First-principles data

| Compound | System | Theory | Remark | Result |
|---|---|---|---|---|
| the gas-phase abstraction Ni(tmeda)Cl2 + Cl → Ni(CH3N(CH3)CH2CHN(CH3)CH3)Cl2 + HCl | tmeda: tetramethylethylenediamine | ωB97M-V//ωB97X-D3(BJ) | this method missed its lab check on transition metals' reaction enthalpies; spin-contaminated | 298 K reaction enthalpy -56.1 kJ/mol; Gibbs free energy of reaction at 100 °C and 1 bar -70.7 kJ/mol; Gibbs free energy of reaction at 200 °C and 1 bar -74.3 kJ/mol; Gibbs free energy of reaction at 300 °C and 1 bar -77.9 kJ/mol; Gibbs free energy of reaction at 400 °C and 1 bar -81.4 kJ/mol |
| the gas-phase protolysis Hf(CH3O)4 + PH3 → Hf(CH3O)3(PH2) + CH3OH | - | PBE0-D3(BJ)//ωB97X-D3(BJ) | the same calculation in ωB97M-V missed its lab check on transition metals' reaction enthalpies | 298 K reaction enthalpy 99.7 kJ/mol |